| Formula | Theory | Remark | Result |
|---|---|---|---|
| SiH2Cl2_ads → SiHCl2_ads + H_ads on silicon-terminated NiSi2(111) | r²SCAN+rVV10//rev-vdW-DF2 | the same calculation in rev-vdW-DF2 missed its lab check | transition-state energy relative to the adsorbed reactant 0.56 eV; apparent activation energy relative to the gas-phase reactant 0.19 eV |
| cleavage of iodine from surface-bound SiClI, with SiCl and I both staying adsorbed, on tetragonal WSi2(112) terminated by silicon | rev-vdW-DF2 | this method missed its lab check; the saddle is mainly another motion than the bond's breaking | transition-state energy relative to the adsorbed reactant 0.06 eV |
| CH3NH2* → CH2NH2* + H* on Si-terminated TiSi(210) (b < c < a) | RPBE//rev-vdW-DF2 | - | transition-state energy relative to the adsorbed reactant 1.44 eV; apparent activation energy relative to the gas-phase reactant 0.66 eV |
| the reaction CCO* → CO* + C* on Ru(0001) | RPBE//rev-vdW-DF2 | - | transition-state energy relative to the adsorbed reactant 0.44 eV |
| the reaction CH2* → CH* + H* on Al/Sc-terminated Al3Sc(111) | RPBE//rev-vdW-DF2 | - | transition-state energy relative to the adsorbed reactant 1.33 eV |
| reaction Al(C2H5)2(Cp)* → Al(C2H5)(Cp)* + C2H5* on Al/Rh-terminated RhAl(110) | optB88-vdW//rev-vdW-DF2 | the same calculation in rev-vdW-DF2 missed its lab check | transition-state energy relative to the adsorbed reactant 0.28 eV; apparent activation energy relative to the gas-phase reactant -2.06 eV |
| CH3* decomposition to CH2* + H* over Mo/N-terminated β-Mo2N(001) | r²SCAN+rVV10//rev-vdW-DF2 | the same calculation in rev-vdW-DF2 missed its lab check | transition-state energy relative to the adsorbed reactant 0.72 eV |
| CH3CC(ads) → CH2CC(ads) + H(ads) on the Mo(111) surface | optB88-vdW//rev-vdW-DF2 | the same calculation in rev-vdW-DF2 missed its lab check | transition-state energy relative to the adsorbed reactant 0.46 eV |
| reaction Ti(N(CH3)2)2(Cp)* → Ti(N(CH3)2)(Cp)* + N(CH3)2* on Al-terminated γ-TiAl(110) | optB88-vdW//rev-vdW-DF2 | the same calculation in rev-vdW-DF2 missed its lab check; the program warned about an electronic state | transition-state energy relative to the adsorbed reactant 0.59 eV |
| the reaction Al(N(CH3)2)3Br* → Al(N(CH3)2)2Br* + N(CH3)2* on Al-terminated Al3Ti(110) | r²SCAN+rVV10//rev-vdW-DF2 | the same calculation in rev-vdW-DF2 missed its lab check | transition-state energy relative to the adsorbed reactant 0.48 eV |
| reaction Cu(C2H5)* → Cu* + C2H5* on Al-terminated θ-CuAl2(001) | RPBE//rev-vdW-DF2 | - | transition-state energy relative to the adsorbed reactant 0.42 eV |
| CH3C(O)CHCCH2* → CH3C(O)CHCCH* + H* on Al/Ir-terminated IrAl(110) | r²SCAN+rVV10//rev-vdW-DF2 | the same calculation in rev-vdW-DF2 missed its lab check | transition-state energy relative to the adsorbed reactant 0.45 eV; apparent activation energy relative to the gas-phase reactant -2.55 eV |
| fragmentation Ta(NH3)Cl4(a) → TaCl4(a) + NH3(a) on (10-11)-oriented ε-TaN with nitrogen termination | rev-vdW-DF2 | this method missed its lab check | transition-state energy relative to the adsorbed reactant 1.04 eV |
| CH3CH(CH3)NC(CH3)NC(CH3)CH3_ad → CH3CH(CH3)NC(CH3)NC(CH2)CH3_ad + H_ad on δ-Ni2Si (100) (Ni-terminated, axes b < a < c) | optB88-vdW//rev-vdW-DF2 | the same calculation in rev-vdW-DF2 missed its lab check | transition-state energy relative to the adsorbed reactant 0.64 eV; apparent activation energy relative to the gas-phase reactant -1.83 eV |
| SiHCl(ads) → SiCl(ads) + H(ads) on the Cu(111) surface | rev-vdW-DF2 | this method missed its lab check | transition-state energy relative to the adsorbed reactant 0.21 eV |
| reaction Ti(N(CH3)2)(NH2)(Cp)* → Ti(NH2)(Cp)* + N(CH3)2* on N/Ti-terminated TiN(100) | rev-vdW-DF2 | this method missed its lab check | transition-state energy relative to the adsorbed reactant 1.55 eV |